First-principles data

DFT-r2SCAN gives La2Ni4IrSn3 (space group P-4m2) a DOS at E_F with SOC of 0.82 per eV per atom.